First-principles data

Task: estimate the r²SCAN result for BaPd2H4 (I41/a).
Answer: permittivity at 633 nm (ε1) -1.5 and permittivity at 633 nm (ε2) 7.1